## cubic diamond (carbon), sulfur-vacancy complex, charge -1, spin 1/2, about D3d symmetry, nucleus: C with 4 C at 1.54 to 1.56 Å, 4.42 Å from the atom with the most spin, mean of 6 alike
DD-PBE0 on HSE06 geometries results
isotropic HFCC for ¹³C: 7.47 MHz
dipolar ¹³C hyperfine coupling constant T (A∥ = a_iso + 2T): 1.07 MHz
spin density integrated over the atom's Voronoi cell: 0.009 electrons